Calculated properties

According to HISS + one-dimensional multiphonon theory with HSE06 coupling, the Zn<sub>Si</sub>-C<sub>i</sub> complex in silicon (Si) (spin state with total moment 1 μB for defect charge -1 and 0 μB for defect charge -2, metastable form of the defect at charge -1) (remark: the same atoms are lower as another defect; such values missed their lab check badly, and real capture can be far faster) has a direct multiphonon capture cross-section at 300 K (electron capture at charge -1) of 1.6e-16 cm². At the HSE06 + one-dimensional multiphonon theory level, interstitial Ni in alpha-Al2O3 in R-3c (net spin 0 μB at charge 0 and 1 μB at charge -1) (remark: one charge is never the lowest (negative U); from an extrapolated curve; such values missed their lab check badly, and real capture can be far faster) shows a direct multiphonon capture cross-section at 300 K (electron capture at charge 0) of 1.9e-18 cm², a direct multiphonon capture cross-section at 150 K (electron capture at charge 0) of 1.1e-21 cm², a direct multiphonon capture cross-section at 450 K (electron capture at charge 0) of 4.5e-17 cm², a direct multiphonon capture coefficient at 300 K (electron capture at charge 0) of 3.6e-11 cm³/s and an activation energy of the capture cross-section near 300 K (electron capture at charge 0) of 0.23 eV. At the DD-r²SCAN + one-dimensional multiphonon theory with HSE06 coupling level, the F<sub>O</sub>-V<sub>In</sub> complex in bixbyite indium oxide (In site, CN = 6 (O), d<sub>avg</sub> = 2.19 Å, M = 2 μB (q = +2), 1 μB (q = +1)) (remark: the same atoms are lower as another defect; other routes probably dominate; such values missed their lab check badly, and real capture can be far faster) shows a direct multiphonon capture cross-section at 300 K (electron capture at charge +2) of 2e-17 cm². At the DD-r²SCAN + one-dimensional multiphonon theory with HSE06 coupling level, the Ge<sub>Si</sub>-H<sub>i</sub> complex in 4H-silicon carbide in No. 186 (Si(k) site, total magnetization 1 μ_B (q = 0) and 0 μ_B (q = -1)) (remark: one charge is never the lowest (negative U); the pair isn't bound at some charges; such values missed their lab check badly, and real capture can be far faster) shows a direct multiphonon capture cross-section at 300 K (electron capture at charge 0) of 2.3e-20 cm².